[PBEsol] PdSi₃P₂ (space group P1), As_Si defect (site 6 of 6), 1-in-18 replacement: substitution energy = 0.97 eV
[r2SCAN+D3(BJ)] stannite Ag₂CdSnS₄, As_S defect, 1-in-16 replacement: substitution energy = 1.69 eV
[rVV10] stibioclaudetite (SbAsO₃), Zn_Sb defect, 1-in-8 replacement: substitution energy = 1.92 eV
[r2SCAN+SOC] FeZn₂Al₆ (space group P31m), Mg_Zn defect, 1-in-12 replacement (remark: doubtful: it includes the strain energy of another functional's geometry): substitution energy = 0.86 eV